Simulation summary

We ran r²SCAN+rVV10 on barium calcium aluminum arsenide (Ba<sub>2</sub>CaAl<sub>2</sub>As<sub>4</sub>) (C2/m) and found that its average phonon frequency of the Ba atoms is 80 cm-1, its average phonon frequency of the Ca atoms is 179 cm-1, its average phonon frequency of the Al atoms is 271 cm-1 and its average phonon frequency of the As atoms is 145 cm-1.

We ran r²SCAN and r²SCAN+rVV10 on LaKSiS<sub>4</sub> (P2<sub>1</sub>) and found that its refractive index for light polarized at θ = 3° from z and φ = 0° from x is 1.940, its refractive index n<sub>b</sub> (E ∥ b) is 2.148 and its refractive index for light polarized at θ = 87° from z and φ = 180° from x is 2.190.

We ran r2SCAN on neodymium holmium sulfide (NdHo<sub>3</sub>S<sub>6</sub>) (P2<sub>1</sub>/m) (remark: 4f levels left out) and found that its energy above the convex hull is 0.0 meV/atom and its density is 5.90 g/cm³.

We ran r2SCAN on layered perovskite In<sub>2</sub>La<sub>2</sub>BaO<sub>7</sub> and found that its closest In–O contact distance is 2.12 angstrom, its closest La–O contact distance is 2.31 angstrom and its closest Ba–O contact distance is 2.76 angstrom.